Calculated properties

In experiments on unstrained CoB (Pnma), the band gap is 0 eV (a metal, no gap). DFT-PBE predicts that CoB [Pnma] (+2.4% uniaxial strain along [010], other dimensions held) has a computed energy gap of 0.00 eV.